Calculated properties

Fe₂CuO₄H (space group R3̄m) by r2SCAN+rVV10 -> largest site-resolved magnetic moment 3.88 μ_B, saturation magnetisation μ_0M_s 0.00 T, FM stabilisation energy against the most favourable competing order -43 meV per magnetic atom
Ti₇ScO₁₂ (space group Pca2₁) by DFT-r2SCAN -> largest site-resolved magnetic moment 0.63 μ_B, saturation magnetisation μ_0M_s 0.27 T, modulus of the electron spin polarization P(EF) 94 %, FM stabilisation energy against the most favourable competing order 16 meV per magnetic atom
RhMnTe (space group F4̄3m) by DFT-r2SCAN -> largest site-resolved magnetic moment 4.06 μ_B, saturation magnetisation μ_0M_s 0.83 T, modulus of the electron spin polarization P(EF) 65 %, FM stabilisation energy against the most favourable competing order 21 meV per magnetic atom
InZrY (space group P6₃/mmc) by DFT-r2SCAN -> largest site-resolved magnetic moment 0.70 μ_B, saturation magnetisation μ_0M_s 0.28 T, modulus of the electron spin polarization P(EF) 8 %, FM stabilisation energy against the most favourable competing order 29 meV per magnetic atom
Sr3Ti3O8 (space group Cmmm) by DFT-r2SCAN (remark: the magnetic order is undecided) -> largest site-resolved magnetic moment 0.16 μ_B, saturation magnetisation μ_0M_s 0.03 T, modulus of the electron spin polarization P(EF) 54 %, FM stabilisation energy against the most favourable competing order 4 meV per magnetic atom
Ni4VO4(PO4)F2 (space group P21/c) by r2SCAN+U (remark: the magnetic order is undecided) -> largest site-resolved magnetic moment 1.75 μ_B, saturation magnetisation μ_0M_s 0.13 T, FM stabilisation energy against the most favourable competing order -7 meV per magnetic atom
Al₂MnO₄ (space group P4₁22) by r2SCAN+U -> largest site-resolved magnetic moment 4.15 μ_B, saturation magnetisation μ_0M_s 0.00 T, FM stabilisation energy against the most favourable competing order -66 meV per magnetic atom [lab value: Al2MnO4 (spinel, Fd-3m): ordered moment 3.58 μB (for Mn, 4.2 K, tetrahedral site, inversion 0.042, not corrected for inversion, neutron diffraction)]
BiThLaTe (space group P4/nmm) by DFT-r2SCAN -> largest site-resolved magnetic moment 0.36 μ_B, saturation magnetisation μ_0M_s 0.13 T, modulus of the electron spin polarization P(EF) 3 %, FM stabilisation energy against the most favourable competing order 10 meV per magnetic atom
MgW4O12 (space group P1) by r2SCAN+U -> largest site-resolved magnetic moment 0.39 μ_B, saturation magnetisation μ_0M_s 0.00 T, FM stabilisation energy against the most favourable competing order -7 meV per magnetic atom
CuCaO₂ (space group P4/mmm) by r2SCAN+U+rVV10 -> largest site-resolved magnetic moment 0.55 μ_B, saturation magnetisation μ_0M_s 0.00 T, FM stabilisation energy against the most favourable competing order -147 meV per magnetic atom [lab value: ordered moment 0.51 μB (for Cu)]
Cu₇Sr₂O₉ (space group P4₂/mmc) by DFT-HSE06 -> largest site-resolved magnetic moment 0.69 μ_B, saturation magnetisation μ_0M_s 0.11 T
Rb₈Ge₄Sb₄O₃S₁₃I₄ (space group P1) by r2SCAN+rVV10 -> largest site-resolved magnetic moment 0.23 μ_B, saturation magnetisation μ_0M_s 0.00 T, FM stabilisation energy against the most favourable competing order -2 meV per magnetic atom
VMg₃O₂N₂ (space group R3̄m) by DFT-r2SCAN (remark: the magnetic order is undecided) -> largest site-resolved magnetic moment 0.86 μ_B, saturation magnetisation μ_0M_s 0.16 T, modulus of the electron spin polarization P(EF) 100 %, FM stabilisation energy against the most favourable competing order 0.0 meV per magnetic atom
Co₂MnSc (space group Fm3̄m) by DFT-r2SCAN -> largest site-resolved magnetic moment 3.23 μ_B, saturation magnetisation μ_0M_s 0.97 T, modulus of the electron spin polarization P(EF) 42 %, FM stabilisation energy against the most favourable competing order 71 meV per magnetic atom
NiYbC₂ (space group Amm2) by DFT-PBEsol (remark: the magnetic order is undecided) -> largest site-resolved magnetic moment 0.10 μ_B, saturation magnetisation μ_0M_s 0.03 T, modulus of the electron spin polarization P(EF) 46 %, FM stabilisation energy against the most favourable competing order 0.0 meV per magnetic atom
Ni2Pd3 (space group C2/m) by DFT-r2SCAN -> largest site-resolved magnetic moment 1.05 μ_B, saturation magnetisation μ_0M_s 0.48 T, modulus of the electron spin polarization P(EF) 72 %, FM stabilisation energy against the most favourable competing order 47 meV per magnetic atom